DFT results

When a Sn_{Si} center (site 1 of 3) in Ni2PtSi3 (space group R3m) (1 in 12) is calculated with HSE, the substitution energy is 0.2 eV.

We ran HSE on a Zn_{Ga} center in Ga2PdRhLa (space group I-4m2) (1 in 10) and found that its substitution energy is 0.7 eV.

We ran HSE on a Ga_{Pt} center in SnCuPdPt (space group I-4m2) (1 in 8) and found that its substitution energy is 1.5 eV.

We ran r²SCAN+SOC on a Nb_{Ta} center (site 3 of 3) in Mo4Ta5 (space group P-3m1) (1 in 20) (remark: doubtful: it includes the strain energy of another functional's geometry) and found that its substitution energy is 0.0 eV.